compound  system  theory  remark  result
Ti(N(CH$_{3}$)$_{2}$)4/SiH$_{3}$CH$_{3}$ thermal ALD of TiSi on the Si-terminated TiSi(210) surface (axes b < c < a)  doses: 10 Pa for 2 s then 100 Pa for 10 s, with 5 s purges  a mean-field microkinetic model on r2SCAN+rVV10//rev-vdW-DF2 (worse than guessing on published processes)  this model missed its lab check; growth from the precursor alone may be false; the model has no sink for the precursor's carbon, so any that stays limits growth; saturation is unsure, as dense layers rebuild the surface; no growth of TiSi, with solid C favoured; that may be false, as this functional puts deposition too far uphill  net Si growth per cycle (100 °C) 0.00 atoms/nm²; net Ti growth per cycle (100 °C) 0.00 atoms/nm²
thermal ALD of Ti$_{5}$Si$_{3}$ on Si/Ti-terminated Ti$_{5}$Si$_{3}$(0001) using TiF$_{4}$, SiHCl$_{3}$ and H$_{2}$ in sequence  doses: 10 Pa for 2 s then 100 Pa for 10 s then 100 Pa for 10 s, with 5 s purges  a mean-field microkinetic model on rev-vdW-DF2 (worse than guessing on published processes)  this model missed its lab check; some by-products' volatility is assumed; no growth of Ti5Si3, with solid TiCl3 favoured; that may be false, as this functional puts deposition too far uphill  net Si growth per cycle (100 °C) 0.00 atoms/nm²; net Ti growth per cycle (100 °C) 0.00 atoms/nm²
thermal ALD of ZrSi2 on Si-terminated ZrSi2(021) (axes c < a < b) from Zr(N(CH3)2)3Cp, then SiH4  doses: 10 Pa for 2 s then 100 Pa for 10 s, with 5 s purges  a mean-field microkinetic model on r2SCAN+rVV10//rev-vdW-DF2 (worse than guessing on published processes)  this model missed its lab check; the model has no sink for the precursor's carbon, so any that stays limits growth; no growth of ZrSi2, with solid SiC favoured; that may be false, as this functional puts deposition too far uphill  net Si growth per cycle (200 °C) 0.00 atoms/nm²; net Zr growth per cycle (200 °C) 0.00 atoms/nm²; net Si growth per cycle (300 °C) 0.00 atoms/nm²; net Zr growth per cycle (300 °C) 0.00 atoms/nm²; net Si growth per cycle (400 °C) 0.00 atoms/nm²; net Zr growth per cycle (400 °C) 0.00 atoms/nm²
thermal atomic layer deposition of TiSi$_{2}$ from Ti(C$_{6}$H$_{6}$)$_{2}$ followed by Si$_{2}$Cl$_{6}$ and then H$_{2}$ on the Si/Ti-terminated (131) surface of C54-TiSi$_{2}$ (indexed with a < b < c)  doses: 10 Pa for 2 s then 100 Pa for 10 s then 100 Pa for 10 s, with 5 s purges  a mean-field microkinetic model on RPBE//rev-vdW-DF2 (worse than guessing on published processes)  this model missed its lab check; the model has no sink for the precursor's carbon, so any that stays limits growth; no growth of TiSi2; that may be false, as this functional puts deposition too far uphill  net Si growth per cycle (100 °C) 0.00 atoms/nm²; net Ti growth per cycle (100 °C) 0.00 atoms/nm²; net Si growth per cycle (200 °C) 0.00 atoms/nm²; net Ti growth per cycle (200 °C) 0.00 atoms/nm²; net Si growth per cycle (300 °C) 0.00 atoms/nm²; net Ti growth per cycle (300 °C) 0.00 atoms/nm²